According to PET-MAD-S 1.6 (machine-learned potential), AlNbO4 (aluminum orthoniobate) (#44) has a volume of 16.6 Å³/atom.

At the SCAN level, Ga3InN4 (#6) (-1% [010] uniaxial strain) shows a volume of 12.3 Å³/atom.